Calculated properties

Cs2NaFe(CN)6 [P21/c] was studied in r²SCAN, where its electron eff. mass (20° off the (100) normal) equals 17 m_e and its electron effective mass along the b axis equals 45 m_e. Within r²SCAN, Ca3YZr2As6 [C2/m] is found to have a calculated energy gap of 0.00 eV. Within r²SCAN, recoil-free γ-ray resonance absorption by gadolinium-155 in monoclinic Ca$_3$GdTi$_4$O$_{12}$ [No. 6] is found to have a Gd Mössbauer isomer shift with respect to a source in SmPd$_3$ of 0.59 mm/s, a Gd Mössbauer quadrupole coupling constant e²qQ of -4.44 mm/s, an EFG tensor eigenvalue V$_{zz}$ for Gd of -10.1 ×10²¹ V/m² and a Gd quadrupolar asymmetry parameter η$_Q$ of 0.42. Within r²SCAN, orthorhombic Y$_2$ScSe$_3$ [No. 71] is found to have a rigidity modulus of 38.7 GPa, a Young's modulus of 101 GPa, a Poisson's ratio σ of 0.30, a density of 5.59 g/cm³, a bulk modulus B of 84.8 GPa and an A$_U$ of 3.2. tetragonal MgNi$_8$ [No. 139] was studied in r²SCAN, where its volume magnetization μ$_{0M}$ equals 0.55 T and its spin polarisation at the Fermi level equals -69 %. Within r²SCAN, orthorhombic Zr$_4$RhN$_2$ [No. 63] is found to have a cell volume per atom of 15.5 Å3/atom. Within r²SCAN, TiCuIn [P63/mmc] is found to have an absorption cross section per unit volume of a small sphere in water from 400 to 700 nm of 17 μm²/μm³ and an absorption cross section per unit volume of a small sphere in water from 700 to 1350 nm of 5.2 μm²/μm³. monoclinic CsRbPuBr$_6$ [No. 9] was studied in r2SCAN+U, where its Pu–Br nearest-neighbor distance equals 2.76 Å, its Rb–Br nearest-neighbor distance equals 3.68 Å and its Cs–Br nearest-neighbor distance equals 3.77 Å.